Computed values

When a surface Rh atom (bonded to H and 9 Rh, and to Si of the adsorbate; 0.1 Å above the adsorbate-free surface's top heavy atom) beside reacted SiHCl3 (split into Cl2Si (on Rh), H (on Rh) and Cl (on Rh)) on bare Rh(111) (coverage 1.01 per nm²) is calculated with PBEsol ΔSCF on r²SCAN+rVV10 geometries (remark: its lab check passed, but had no case like this; other products may be lower), the core-level Rh 3d5/2 binding energy (from the Fermi level, calibrated to one measured line) is 307.05 eV and the core-level Rh 3d5/2 binding-energy shift (relative to the substrate's own line) is -0.17 eV.